Computed values

Formula	System	Method	Remark	Ga-O bond length of the newly formed bond in the product [Å]
hydroxylated rutile SnO2(110) with 4.7 on-top OH and 4.7 bridging OH per square nanometre	reaction O-H* + GaMe3 → O-GaMe2* + CH4 (first ligand exchange), 1.29 nm² cell	r²SCAN+rVV10	sensitive to the slab's thickness	1.95